DFT results

## InGaN2 (P3m1, #156), -1.5% [11-20] uniaxial strain
PBEsol+D3(BJ) results
E(ε) − E(0): 2.003 meV/atom
applied uniaxial stress (σ > 0 for tension): -3.004 GPa

## InGa4As5 (Imm2, #44), biaxially strained by +2% in the (001) plane, cell otherwise fixed
PET-OMat-S+D3(BJ) (machine-learned potential) results
E(ε) − E(0): 7.959 meV/atom
average in-plane normal stress (+ tensile, − compressive): 2.557 GPa

## HfSnS2Se2 (P3m1, #156), biaxially strained by -4.5% in the (0001) plane, cell otherwise fixed
PET-MAD-S 1.6+D3(BJ) (machine-learned potential) results
E(ε) − E(0): 52.74 meV/atom
average in-plane normal stress (+ tensile, − compressive): -8.292 GPa

## Ta2VN3 (P-6), +1.6% uniaxial strain along [1-100]
DFT (PBEsol) results
E(ε) − E(0): 3.385 meV/atom
applied uniaxial stress (σ > 0 for tension): 6.436 GPa

## cubic cadmium monosulfide (F-43m, #216), +1.5% [111] uniaxial strain
PET-OMat-S (machine-learned potential) results
E(ε) − E(0): 1.287 meV/atom
applied uniaxial stress (σ > 0 for tension): 1.044 GPa

## Al2AsSb (P3m1, #156), under biaxial strain of -3% in the (0001) plane
DFT (PBEsol) results
E(ε) − E(0): 20.51 meV/atom
average in-plane normal stress (+ tensile, − compressive): -4.402 GPa

## Ti2N2ClBr (Pmm2, #25), under biaxial strain of -0.75% in the (001) plane
MACE-MPA-0+D3(BJ) (machine-learned potential) results
E(ε) − E(0): 1.250 meV/atom
average in-plane normal stress (+ tensile, − compressive): -1.545 GPa

## SnSi5C6 (R3, #146), -2.25% [1-100] uniaxial strain
DFT (PBE) results
E(ε) − E(0): 7.769 meV/atom
applied uniaxial stress (σ > 0 for tension): -9.673 GPa

## NbW3S2Se6 (Cm, #8), biaxially strained by +1.6% in the (001) plane, cell otherwise fixed
GFN1-xTB (tight binding) results
E(ε) − E(0): 3.897 meV/atom
average in-plane normal stress (+ tensile, − compressive): 1.954 GPa

## tetragonal BaTiO3 (P4mm), +2% uniaxial strain along [100]
DFT (r2SCAN) results
E(ε) − E(0): 3.418 meV/atom
applied uniaxial stress (σ > 0 for tension): 4.183 GPa

## SnGe3 (P-4m2), +2% biaxial strain in the (110) plane
GFN1-xTB (tight binding) results
E(ε) − E(0): 5.886 meV/atom
average in-plane normal stress (+ tensile, − compressive): 1.752 GPa

## Ga5P2As3 (I-4m2, #119), under biaxial strain of -1.6% in the (001) plane
MACE-MPA-0 (machine-learned potential) results
E(ε) − E(0): 4.023 meV/atom
average in-plane normal stress (+ tensile, − compressive): -1.792 GPa

## Pt4Ge3Si3 (P-6m2), +1% uniaxial strain along [11-20]
PET-OMAD-S (machine-learned potential) results
E(ε) − E(0): 0.453 meV/atom
applied uniaxial stress (σ > 0 for tension): 0.822 GPa

## PtV2P2Br2 (C2/m), +1% uniaxial strain along [100]
SevenNet-l3i5 (machine-learned potential) results
E(ε) − E(0): 0.446 meV/atom
applied uniaxial stress (σ > 0 for tension): 0.715 GPa

## HfSSe (P21/m), +0.8% uniaxial strain along [001]
DFT-LDA results
E(ε) − E(0): 0.426 meV/atom
applied uniaxial stress (σ > 0 for tension): 1.018 GPa

## HfZr3O8 (Amm2, #38), -4.5% uniaxial deformation along [001], cell otherwise fixed
DFT (PBE) results
E(ε) − E(0): 23.11 meV/atom
applied uniaxial stress (σ > 0 for tension): -15.13 GPa

## Sr2HfRuO6 (I4/m, #87), under biaxial strain of +1% in the (001) plane
MACE-MPA-0 (machine-learned potential) results
E(ε) − E(0): 2.100 meV/atom
average in-plane normal stress (+ tensile, − compressive): 2.525 GPa

## Mn2SeSO8 (Amm2, #38), under biaxial strain of -1% in the (001) plane
CHGNet 0.3.0 (machine-learned potential) results
E(ε) − E(0): 0.758 meV/atom
average in-plane normal stress (+ tensile, − compressive): -0.911 GPa

## HfZr2GeO8 (I-4, #82), under biaxial strain of +0.5% in the (001) plane
MACE-MPA-0 (machine-learned potential) results
E(ε) − E(0): 0.788 meV/atom
average in-plane normal stress (+ tensile, − compressive): 2.234 GPa

## chalcopyrite CuInSe2 (I-42d), -0.75% biaxial strain in the (001) plane
DFT (PBEsol) results
E(ε) − E(0): 0.563 meV/atom
average in-plane normal stress (+ tensile, − compressive): -0.473 GPa

## W2SSe3 (C2/m), +2% biaxial strain in the (100) plane
r²SCAN+D3(BJ) results
E(ε) − E(0): 12.01 meV/atom
average in-plane normal stress (+ tensile, − compressive): 4.773 GPa

## Cs2RuCl6 (caesium hexachlororuthenate(IV)) (Fm-3m, #225), +0.75% [001] uniaxial strain
CHGNet 0.3.0 (machine-learned potential) results
E(ε) − E(0): 0.044 meV/atom
applied uniaxial stress (σ > 0 for tension): 0.050 GPa

## CuAlTe2 (copper aluminium ditelluride), two-dimensional crystal, uniaxially strained in-plane by +3%, normal to a shortest lattice vector
PET-MAD-S 1.6 (machine-learned potential) results
E(ε) − E(0): 5.133 meV/atom
2D uniaxial stress σ (positive in tension): 1.336 N/m

## K2ClBr (R-3m), -0.8% biaxial strain in the (0001) plane
MACE-MPA-0 (machine-learned potential) results
E(ε) − E(0): 0.378 meV/atom
average in-plane normal stress (+ tensile, − compressive): -0.215 GPa

## WS2 (tungsten(IV) sulfide), two-dimensional crystal, isotropic in-plane strain of -1%
revPBE results
E(ε) − E(0): 3.677 meV/atom
mean in-plane 2D stress (positive = tensile): -1.797 N/m

## Ni3Cu2Al5 (P4/mmm), +3% uniaxial strain along [110]
DFT (PBE) results
remark: doubtful
E(ε) − E(0): 5.477 meV/atom

## Ag2Se (P212121), +1.5% biaxial strain in the (001) plane
DFT (PBEsol) results
E(ε) − E(0): 1.840 meV/atom
average in-plane normal stress (+ tensile, − compressive): 1.095 GPa

## Ba3ZrHf2O9 (P4/mmm, #123), -1.5% [001] uniaxial strain
PET-MAD-S 1.6+D3(BJ) (machine-learned potential) results
E(ε) − E(0): 3.364 meV/atom
applied uniaxial stress (σ > 0 for tension): -5.009 GPa

## Ge15Si (P3m1, #156), under biaxial strain of +2.4% in the (0001) plane
PET-OMAD-S (machine-learned potential) results
E(ε) − E(0): 11.16 meV/atom
average in-plane normal stress (+ tensile, − compressive): 3.170 GPa

## anatase-type tin(IV) oxide, +3% [001] uniaxial strain
DFT-LDA results
E(ε) − E(0): 4.697 meV/atom
applied uniaxial stress (σ > 0 for tension): 3.915 GPa

## half-Heusler HfNiSi, under biaxial strain of -0.75% in the (001) plane
PET-OMat-S (machine-learned potential) results
E(ε) − E(0): 1.891 meV/atom
average in-plane normal stress (+ tensile, − compressive): -2.522 GPa

## GeS (germanium(II) sulfide) (R3m, #160), under biaxial strain of +1.5% in the (0001) plane
AM05 results
E(ε) − E(0): 2.908 meV/atom
average in-plane normal stress (+ tensile, − compressive): 1.651 GPa